HSE06 with spin-orbit coupling predicts that Mg2SnSiN4 (Pmn21) has an n-region electron density-of-states mass mde of 0.30 m0 and a calculated difference between the lowest direct and fundamental band gaps (E_dir − Eg) of 0.00 eV.
HSE06 with spin-orbit coupling gives SrSe3 (Pc) an n-region electron density-of-states mass mde of 1.28 m0 and a calculated difference between the lowest direct and fundamental band gaps (E_dir − Eg) of 0.04 eV.